[r2SCAN meta-GGA] Cs2IrOCl5 (space group I4mm): net moment = 0.00 μB/atom
[DFT (PBEsol)] Fe4CoGe (space group P4/mmm), (001) surface: work function = 4.68 eV